{"formula": "diamond cubic silicon", "case": "Sc interstitial defect (Sc_{i}), charge +2, spin 1/2, about C3v symmetry, nucleus: Si with 4 Si at 2.35 to 2.36 Å, 4.55 Å from the atom with the most spin, mean of 3 alike", "xc": "PBEsol on HSE06 geometries", "remark": "rough, as it's sensitive to the k-mesh; the isotropic part lacks core polarization", "²⁹Si a_iso [MHz]": -11.8, "A_dip(²⁹Si) (A∥ = A_iso + 2A_dip) [MHz]": -0.18}
{"formula": "4H-silicon carbide", "sg": "P63mc", "case": "As-on-Si substitution adjacent to the C vacancy (As_{Si}–V_{C}), 4H polytype, charge +2, spin 1/2, on the hexagonal site of C and the hexagonal site of Si, about C3v symmetry, nucleus: Si with 3 C at 1.84 to 1.85 Å, 3.18 Å from the atom with the most spin, mean of 3 alike", "xc": "HSE06", "remark": "the isotropic part lacks core polarization", "²⁹Si a_iso [MHz]": -46.7, "A_dip(²⁹Si) (A∥ = A_iso + 2A_dip) [MHz]": -12.2}